First-principles data

DFT-LDA gives a (010)-oriented surface of CsCuAs (space group C2/m) (6.2 Å thick layer) a specific surface energy of 0.67 J m⁻².

HSE06 hybrid DFT gives a (10$\bar{1}$0)-oriented surface of Ca$_2$Au$_6$Sb (space group P$\bar{3}$m1) (11.0 Å thick layer) (remark: doubtful: it includes the strain energy of another functional's geometry) a specific surface energy of 0.79 J m⁻².

HISS gives the (100) surface of LaRhNiGa2 (space group P4/nmm) (8.5 Å film) (remark: doubtful: it includes the strain energy of another functional's geometry) a specific surface energy of 1.48 J m⁻².

DFT (PBEsol) gives the (100) surface of CsNaHgTe2 (space group I-4m2) (11.9 Å film) a specific surface energy of 0.27 J m⁻².

BEEF-vdW predicts that a (110)-oriented surface of SrMoF$_6$ (space group I4/m) (13.0 Å thick layer) (remark: doubtful: it includes the strain energy of another functional's geometry) has a specific surface energy of 0.43 J m⁻².

HSE06 hybrid DFT gives a (101)-oriented surface of AuCuIn$_4$ (space group P4/mmm) (7.4 Å thick layer) (remark: doubtful: it includes the strain energy of another functional's geometry) a specific surface energy of 0.67 J m⁻².

MEAM (force field) predicts that the (001) surface of Cr3Mn4 (space group I4/mmm) (9.7 Å film) has a specific surface energy of 2.14 J m⁻².

DFT (PBEsol) predicts that a (010)-oriented surface of Ca$_2$PdAu (space group P2$_1$/m) (4.5 Å thick layer) has a specific surface energy of 0.90 J m⁻².

HSE06 hybrid DFT gives the (11-20) surface of In2CuAu3Sn3 (space group P3m1) (4.6 Å film) (remark: doubtful: it includes the strain energy of another functional's geometry) a specific surface energy of 0.57 J m⁻².

GAM gives the (001) surface of Au5Zn2 (space group C2/c) (11.0 Å film) (remark: doubtful: it includes the strain energy of another functional's geometry) a specific surface energy of 0.87 J m⁻².

DFT (PBEsol) predicts that the (110) surface of RuIr2NiAl4 (space group P4mm) (6.3 Å film) has a specific surface energy of 2.26 J m⁻².

DFT (PBEsol) gives a (100)-oriented surface of SrMg$_2$Ir$_2$ (space group I4/mmm) (10.9 Å thick layer) a specific surface energy of 1.32 J m⁻².